DFT results

Calculations on an ordered alloy with Cd on 1 of 8 Ga sites in GaAs (space group F-43m, No. 216) (neutral Ga7CdAs8 cell of symmetry F-43m, in tension along [111], other stresses relaxed) with r2SCAN yield an interatomic distance of the most elongated Ga-As neighbor pair at 0% strain in tension of 2.484 Å, an interatomic distance of the most elongated Ga-As neighbor pair at 1% strain in tension of 2.498 Å, an interatomic distance of the most elongated Ga-As neighbor pair at 2.5% strain in tension of 2.520 Å, an interatomic distance of the most elongated Ga-As neighbor pair at 5% strain in tension of 2.564 Å, an interatomic distance of the most elongated Ga-As neighbor pair at 7.5% strain in tension of 2.619 Å and an interatomic distance of the most elongated Ga-As neighbor pair at 10% strain in tension of 2.686 Å.